{"compound": "Pt₁₄CuIn intermetallic", "space_group": "Amm2, orthorhombic", "method": "DFT-r2SCAN", "enthalpy of formation [eV atom⁻¹]": -0.10}
{"compound": "YAuAl₄Si₂ (yttrium gold aluminum silicide)", "space_group": "R-3m, rhombohedral", "method": "DFT-r2SCAN", "imaginary part of the interband dielectric function at 3 eV": 16, "imaginary part of the interband dielectric function at 5 eV": 9.5}
{"compound": "K₃BaI₄ (potassium barium iodide)", "space_group": "P6₃/mmc, hexagonal", "method": "DFT-HSE06", "theoretical band gap E_g [eV]": 0.36}
{"compound": "double perovskite Ba₂YBiO₆", "method": "DFT-r2SCAN", "modulus of rigidity (G) [GPa]": 75.8, "Young's modulus E [GPa]": 190, "Poisson's ratio ν": 0.25, "density ρ [g cm⁻³]": 6.97, "bulk modulus of elasticity [GPa]": 128, "universal anisotropy index (5G_V/G_R + K_V/K_R − 6)": 0.18}